Formula  Symmetry  Case  Method  Remark  Result  expt.
Mo3NbTa3W  Cmm2  -  r²SCAN+rVV10  -  theoretical electronic band gap 0.00 eV  -
Ga3InSSe3  P3m1  -  PET-OMAD-S+D3(BJ) (machine-learned potential)  -  atomic volume 23.2 Å³ per atom  -
Ba2O6RuTi  P4/mmm  -  PBE  -  mass density 6.594 g/cc; mean distance to the closest neighbouring atom 2.166 Å; a-axis length 5.736 Å; lattice parameter c 3.977 Å; avg. NN distance at the Ba site (12 neighbors) 2.850 Å  -
Pb6SeTe5  C2/m  (100) in-plane biaxial strain of +1.2%  GLLB-SC  doubtful  hole effective mass (harmonic mean over directions) 0.162 m₀  -
ReW3  P4/mmm  -  rSCAN  -  enthalpy of formation 0.02 eV atom⁻¹  -
rock-salt NTi  -  +1% uniaxial strain parallel to [001]  rSCAN  -  theoretical electronic band gap 0.00 eV  unstrained NTi (rock-salt (B1), Fm-3m): band gap = 0 eV (a metal, no gap)
ordered W0.5Mo0.5S2  P-6m2  -2% uniaxial strain parallel to [1-100]  PBE+D3(BJ)  -  average transverse strain 0.361 %  -
cubic CTi  -  -  revPBE  -  density of states within about 0.2 eV of the Fermi energy 0.148 states/eV per atom  -
SnGeSi4N8  Pm  -  PBE  doubtful  hole effective mass (harmonic mean over directions) 1.450 m₀  -
CoGeNiSi  Pmc2_1  +3% uniaxial strain parallel to [100]  LDA  -  density of states within about 0.2 eV of the Fermi energy 0.331 states/eV per atom  -
Sb2SnTe4  -  two-dimensional crystal  PBEsol  -  mean distance to the closest neighbouring atom 3.032 Å; separation of the outermost nuclei along the surface normal 11.00 Å; a-axis length 4.279 Å; avg. NN distance at the Sn site (6 neighbors) 3.109 Å  -
O2SnZn  I4mm  -  PBE  -  a-axis length 3.835 Å; lattice parameter c 8.970 Å; mass density 5.439 g/cc; mean distance to the closest neighbouring atom 2.114 Å  -
wurtzite Si0.5Ge0.5  P6_3mc  (0001) in-plane biaxial strain of +3%  PBEsol  -  softest optical mode frequency at q = 0 (negative if unstable) 65.62 cm^-1  -
H2RbTl  P4/mmm  -  r²SCAN  -  Debye temperature from elastic wave velocities 158.9 K  -
c-Si  -  -  GW (G0W0 from PBE)  -  theoretical electronic band gap 1.14 eV  band gap = 1.12 eV (adamantine, 300 K)
BaSSb2Ti2  P4/mmm  -  WC  -  density of states within about 0.2 eV of the Fermi energy 0.954 states/eV per atom; spin polarization P close to the Fermi level 22.46 %; largest local magnetic moment (spin contribution) 0.534 Bohr magnetons  -
BaCoHfO4  I4mm  -  PBEsol  -  theoretical electronic band gap 0.00 eV  -
GdMn4O12Sr3  Pm  -  PBE+U  -  net magnetization 1.00 μB/atom  -
Zn2HfSnO6  R3  -  SevenNet-l3i5+D3(BJ) (machine-learned potential)  -  elastic constant C44 69.04 GPa; Poisson's ratio (Hill) 0.319; longitudinal sound velocity v_l (polycrystalline) 5.968 km/s; polycrystalline transverse sound velocity 3.078 km/s; Debye temperature from elastic wave velocities 453.1 K  -
GaB3N3As  Cm  -  BLYP  -  electron effective mass 0.83 m₀  -
NbTaMo2  Fm-3m  on the lattice of NbWMo2  PBEsol  without LO-TO splitting  highest phonon wavenumber at q = 0 (without LO–TO splitting) 261 cm^-1  -
wurtzite CdS  P63mc  -  LDA  -  B_0 64 GPa  bulk modulus = 62.7 GPa (greenockite, single crystal, 298 K, adiabatic)
cubic BiLi3  -  -0.75% uniaxial strain parallel to [111]  LDA (VWN)  -  hole effective mass (harmonic mean over directions) 0.191 m₀  -
MgO8W2Zn  P2  +1.2% uniaxial strain parallel to [001]  PBEsol  -  electron effective mass 1.93 m₀  -